First-principles data

HSE12s run on V2Mn3CoSn2 (space group R3m) (remark: doubtful) finished: calculated bandgap energy = 1.0 eV